Task: estimate the r2SCAN shifted to the HSE06 gap result for monoclinic Ba3O6Po (P21/c).
Answer: refractive index at 589 nm normal to the ab plane 2.00, n (E ∥ b, λ = 589 nm) 2.02 and a-axis refractive index at 589 nm 2.03

Task: estimate the r2SCAN result for tetragonal Rh2Sb2Y (P4/nmm).
Answer: number of 5p electrons per antimony atom in filled states 3.4 and barycentre of the filled part of the Sb 5p band referenced to the Fermi energy -4.17 eV

Q: What does r2SCAN+rVV10 give for orthorhombic AlCl6Tl3 (Cmc21)?
A: The calculated smallest direct gap is 3.86 eV and the calculated energy gap including spin-orbit interaction is 3.58 eV.

Task: estimate the r2SCAN result for tetragonal GePZr4 (P4/mcc).
Answer: K_0 134 GPa